Simulation summary

## Zr$_{5}$SnSb$_{2}$ [No. 15], point defect Zn$_{Sn}$, 1 in 4
r2SCAN meta-GGA results
ΔE$_{sub}$: 0.0 eV

## Cd$_{4}$HgZnS$_{6}$ [No. 156], neutral point defect V$_{S}$ (site 2 of 6), 36-atom cell, from the pure elements
PET-OMat-S (machine-learned potential) results
formation energy: 2.8 eV

## CaMg$_{2}$Rh [No. 62], neutral point defect Mg$_{Ca}$, 32-atom cell, from the pure elements
HSE06 hybrid DFT results
remark: doubtful: it includes the strain energy of another functional's geometry
formation energy: 0.3 eV

## layered perovskite Sr2RuO4 [I4/mmm], (100) surface, 9.6 Å film
r2SCAN meta-GGA results
DOS near E$_{F}$ (about ±0.2 eV): 0.637 states/eV per atom

## VWIrRh$_{5}$ [No. 38]
rev-vdW-DF2 results
DOS near E$_{F}$ (about ±0.4 eV): 0.671 states/eV per atom

## Ti$_{3}$Rh$_{2}$Au [No. 123], point defect Mn$_{Ti}$ (next to 8 Rh and 4 Ti), 1 in 12
MACE-MPA-0 (machine-learned potential) results
ΔE$_{sub}$: 0.7 eV

## La5CoAu2 [Pbam], (010) surface, 6.2 Å film
HSE06 hybrid DFT results
electron work function: 3.0 eV

## RbGaF$_{3}$ [No. 2]
HSE06 hybrid DFT results
remark: doubtful: it includes the strain energy of another functional's geometry
E$_{form}$: -2.7 eV per atom

## TaPd2 [Immm], As substituting for Pd, 1 in 18
r2SCAN+D3(BJ)-ATM results
DOS near E$_{F}$ (about ±0.4 eV): 0.505 states/eV per atom

## Ba$_{3}$Ag$_{2}$Sn$_{2}$ [No. 12]
MACE-MPA-0 (machine-learned potential) results
incompressibility: 25 GPa

## BaRhPdSb$_{2}$, (100)-oriented film, about 9 Å thick (on the ordered crystal's own axes), with Ir for the outermost Rh
HSE06 hybrid DFT results
calculated E$_{gap}$: 0.0 eV

## Cu2HgGeS2Te2 [Fmm2], (110) surface, 11.6 Å film
DFT (PBEsol) results
surface energy: 0.4 J/m2

## Bi$_{2}$Sb$_{2}$SeTe$_{5}$ [No. 10]
PET-OMat-S+D3(BJ) (machine-learned potential) results
volume per atom: 32 Å³ per atom

## Ruddlesden-Popper Ba$_{2}$ZrO$_{4}$ [No. 139], point defect Ir$_{Zr}$, 1 in 5
r2SCAN meta-GGA results
ΔE$_{sub}$: 8.5 eV

## MgSn$_{2}$As$_{2}$, (11$\bar{2}$0)-oriented film, about 8 Å thick (on the ordered crystal's own axes), with Zn for the outermost Sn
DFT (PBEsol) results
electron work function: 4.7 eV

## LiNbO2 [P63/mmc], Co substituting for Nb, 12.5% Co
HSE06 hybrid DFT results
calculated width of the largest electronic gap close to E$_{F}$: 0.563 eV
calculated ε(lowest unoccupied) − ε(highest occupied): 0.563 eV
net magnetic moment of the simulation cell (spin only): 4 μ_B
highest spin magnetic moment among all atomic sites: 2.459 μ_B

## IrZn$_{8}$(100) surface [No. 139], 4.1 Å film
r2SCAN meta-GGA results
electron work function: 4.1 eV

## ZrIr$_{2}$Cu [No. 123]
mBEEF results
DOS near E$_{F}$ (about ±0.4 eV): 0.705 states/eV per atom

## Zn$_{4}$SeTe$_{3}$ [No. 215], point defect In$_{Zn}$, 1 in 16
HSE06 hybrid DFT results
calculated width of the largest electronic gap close to E$_{F}$: 1.579 eV
calculated ε(lowest unoccupied) − ε(highest occupied): 0.000 eV

## CdSn$_{2}$As$_{2}$(11$\bar{2}$0) surface [No. 166], 4.0 Å film
DFT (PBEsol) results
electron work function: 4.5 eV

## TaSn$_{2}$ [No. 140], neutral point defect V$_{Ta}$, 24-atom cell, Sn-rich
HSE06 hybrid DFT results
remark: doubtful: it includes the strain energy of another functional's geometry
formation energy: 1.4 eV

## Ag$_{2}$Cr$_{3}$TaS$_{8}$ [No. 10], neutral point defect H$_{i}$, 28-atom cell, from the pure elements
SOGGA results
remark: not the ground state; doubtful: it includes the strain energy of another functional's geometry
formation energy: 2.1 eV

## Mg$_{3}$Ir$_{2}$Ag, (110)-oriented film, about 11 Å thick (on the ordered crystal's own axes)
HISS results
DOS near E$_{F}$ (about ±0.2 eV): 0.241 states/eV per atom

## Ba2LuBiO6 [C2/m]
DFT-LDA results
calculated width of the largest electronic gap close to E$_{F}$: 1.765 eV
calculated ε(lowest unoccupied) − ε(highest occupied): 1.765 eV